In experiments on CdBr2 (P63mc), a = 3.985, c = 12.561 Å (Cd(OH)Cl type (C27)). In experiments on CdBr2 (R-3m), the density is 5.19 g/cm³ (298 K).
Task: estimate the PBE+D3(BJ) result for CdBr2 (P63mc).
Answer: lattice constant a 3.997 Å, unit cell dimension c 12.56 Å, density 5.204 g cm⁻³ and mean nearest-neighbour distance 2.794 Å